DFT results

With PBEsol, we obtain for strontium zirconium titanium oxide (Sr₄ZrTi₃O₁₂) in Pmmm (external pressure of 6 GPa) a directional harmonic mean hole mass ⟨1/mh*⟩⁻¹ of 1.227 m0.
Calculations on strontium lead aluminum telluride (SrPbAl₄Te₈) in P422 with PBEsol yield a directional harmonic mean hole mass ⟨1/mh*⟩⁻¹ of 0.582 m0.
With GFN1-xTB (tight binding), we obtain for a two-dimensional crystal of Mo₂SSe₃ (biaxial strain ε∥ = -0.8%) (remark: doubtful) a directional harmonic mean hole mass ⟨1/mh*⟩⁻¹ of 2.365 m0.
With vdW-DF, we obtain for yttrium scandium indium nitride (YScIn₂N₄) in Fmmm (ε_[010] = +1.5%, uniaxial) a directional harmonic mean hole mass ⟨1/mh*⟩⁻¹ of 0.514 m0, an elastic strain energy of 1.602 meV per atom and a uniaxial stress (tension positive) of 2.361 GPa.